Computed values

According to PBEsol on HSE06 geometries, the C_O–Zr_Al complex in α-alumina (charge 0, spin 1/2, about C1 symmetry, nucleus: O with 3 Al at 1.84 to 1.98 Å and 1 Zr at 2.08 Å, 4.05 Å from the atom with the most spin) has an isotropic hyperfine parameter a for ¹⁷O of -17.1 MHz, an anisotropic part b of the ¹⁷O hyperfine interaction (A∥ = a_iso + 2b) of -6.14 MHz, an e²qQ/h for ¹⁷O of 2.17 MHz and a Voronoi spin population of the atom of 0.035 electrons. According to DD-PBE0 on HSE06 geometries, the C_O–Si_Zr complex in monoclinic zirconia in P2₁/c, monoclinic (charge -1, spin 1/2, on the O site with 4 Zr at a mean 2.21 Å, about C1 symmetry, nucleus: O with 3 Zr at 2.04 to 2.17 Å, 3.12 Å from the atom with the most spin) (remark: this charge is never the stable one) has an isotropic hyperfine parameter a for ¹⁷O of -6.45 MHz, an anisotropic part b of the ¹⁷O hyperfine interaction (A∥ = a_iso + 2b) of -3.10 MHz, an e²qQ/h for ¹⁷O of -0.78 MHz and a Voronoi spin population of the atom of 0.024 electrons. According to DFT-HSE06, the point defect Au_Hf in ordered Hf₀.₅Zr₀.₅O₂ in Pc, monoclinic (polar orthorhombic phase, Hf and Zr in alternate (001) planes, charge -2, spin 1/2, about C1 symmetry, nucleus: O with 2 Zr at 2.10 to 2.30 Å and 2 Hf at 2.15 to 2.23 Å, 4.46 Å from the atom with the most spin) has an isotropic hyperfine parameter a for ¹⁷O of -3.71 MHz, an anisotropic part b of the ¹⁷O hyperfine interaction (A∥ = a_iso + 2b) of -1.42 MHz, an e²qQ/h for ¹⁷O of -1.43 MHz, an asymmetry parameter of the electric-field-gradient (EFG) tensor of 0.14, a Voronoi spin population of the atom of 0.008 electrons and a p-orbital spin population in the atom's PAW sphere of 0.006 electrons. At the DD-PBE0 on HSE06 geometries level, the C_O–Zr_Hf complex in ferroelectric orthorhombic hafnium oxide (charge -1, spin 1/2, on the O site with 4 Hf at a mean 2.18 Å, about C1 symmetry, nucleus: O with 3 Hf at 2.14 to 2.22 Å and 1 Zr at 2.27 Å, 2.53 Å from the atom with the most spin) (remark: this charge is never the stable one; the electron may be partly the host's own) shows an isotropic hyperfine parameter a for ¹⁷O of -24.4 MHz, an anisotropic part b of the ¹⁷O hyperfine interaction (A∥ = a_iso + 2b) of -8.97 MHz, an e²qQ/h for ¹⁷O of 1.07 MHz and a Voronoi spin population of the atom of 0.059 electrons. According to DD-PBE0 on HSE06 geometries, the point defect Hᵢ in zircon (ZrSiO₄) (charge 0, spin 1/2, about C1 symmetry, nucleus: O with 1 Si at 1.61 Å and 2 Zr at 2.16 to 2.19 Å, 2.16 Å from the atom with the most spin) (remark: this charge is never the stable one) has an isotropic hyperfine parameter a for ¹⁷O of 5.33 MHz, an anisotropic part b of the ¹⁷O hyperfine interaction (A∥ = a_iso + 2b) of -2.34 MHz and a Voronoi spin population of the atom of 0.043 electrons. According to r2SCAN on HSE06 geometries, the Sc_Mg–V_Mg complex in magnesium oxide (charge 0, spin 1/2, about Cs symmetry, nucleus: O with 5 Mg at 2.00 to 2.06 Å, 3.06 Å from the atom with the most spin) (remark: HSE06, which gave the structure, may spread the hole too far; in a test radical the isotropic part was over 25% off the all-electron value) has an isotropic hyperfine parameter a for ¹⁷O of -6.32 MHz and an anisotropic part b of the ¹⁷O hyperfine interaction (A∥ = a_iso + 2b) of -9.42 MHz. According to PBEsol on HSE06 geometries, the point defect Re_Si in quartz (silica) in P3₂21, trigonal (charge 0, spin 1/2, about C2 symmetry, nucleus: O with 2 Si at 1.61 Å, 3.89 Å from the atom with the most spin, mean of 2 alike) has an isotropic hyperfine parameter a for ¹⁷O of -0.52 MHz, an anisotropic part b of the ¹⁷O hyperfine interaction (A∥ = a_iso + 2b) of -0.31 MHz, an e²qQ/h for ¹⁷O of -5.22 MHz and a Voronoi spin population of the atom of 0.001 electrons. According to DD-PBE0 on HSE06 geometries, the point defect Ti_La in A-type lanthanum oxide (charge 0, spin 1/2, about Cs symmetry, nucleus: O with 5 La at 2.45 to 2.80 Å, 3.35 Å from the atom with the most spin) has an isotropic hyperfine parameter a for ¹⁷O of -1.64 MHz, an anisotropic part b of the ¹⁷O hyperfine interaction (A∥ = a_iso + 2b) of -0.36 MHz, an e²qQ/h for ¹⁷O of 0.93 MHz and a Voronoi spin population of the atom of 0.003 electrons. According to DD-PBE0 on HSE06 geometries, the Al_Si–Al_Si complex in sinoite (disilicon dinitride oxide) (charge +1, spin 3/2, about C1 symmetry, nucleus: O with 2 Si at 1.61 to 1.65 Å, 4.16 Å from the atom with the most spin) has an isotropic hyperfine parameter a for ¹⁷O of -4.38 MHz, an anisotropic part b of the ¹⁷O hyperfine interaction (A∥ = a_iso + 2b) of -1.75 MHz, an e²qQ/h for ¹⁷O of -5.19 MHz and a Voronoi spin population of the atom of 0.027 electrons. According to PBEsol on HSE06 geometries, the Al_Ti–F_O complex in anatase titanium dioxide (charge +1, spin 1/2, about C1 symmetry, nucleus: O with 1 Al at 1.84 Å and 2 Ti at 1.90 to 1.98 Å, 2.65 Å from the atom with the most spin) (remark: a lower, rearranged state exists) has an isotropic hyperfine parameter a for ¹⁷O of -7.45 MHz, an anisotropic part b of the ¹⁷O hyperfine interaction (A∥ = a_iso + 2b) of -12.5 MHz, an e²qQ/h for ¹⁷O of -1.09 MHz and a Voronoi spin population of the atom of 0.080 electrons. At the DD-PBE0 on HSE06 geometries level, the point defect Si_Y in cubic yttrium oxide (charge +2, spin 1/2, on the Y site with 6 O at a mean 2.28 Å, about C1 symmetry, nucleus: O with 4 Y at 2.21 to 2.37 Å, 2.67 Å from the atom with the most spin) shows an isotropic hyperfine parameter a for ¹⁷O of -17.1 MHz, an anisotropic part b of the ¹⁷O hyperfine interaction (A∥ = a_iso + 2b) of -13.9 MHz, an e²qQ/h for ¹⁷O of -1.06 MHz and a Voronoi spin population of the atom of 0.079 electrons. According to DFT-HSE06, Mg on Ga's site next to Mg on Ga's site in β-Ga2O3 in C2/m (charge 0, spin 1, on the Ga site with 4 O at a mean 1.84 Å and the Ga site with 6 O at a mean 2.00 Å, about C1 symmetry, nucleus: O with 3 Ga at 1.87 to 2.02 Å, 3.96 Å from the atom with the most spin) has an isotropic hyperfine parameter a for ¹⁷O of -27.3 MHz, an anisotropic part b of the ¹⁷O hyperfine interaction (A∥ = a_iso + 2b) of -21.0 MHz, an e²qQ/h for ¹⁷O of 0.94 MHz, an asymmetry parameter of the electric-field-gradient (EFG) tensor of 0.05, a Voronoi spin population of the atom of 0.247 electrons and a local s-channel spin population (PAW-sphere projection) of 0.008 electrons.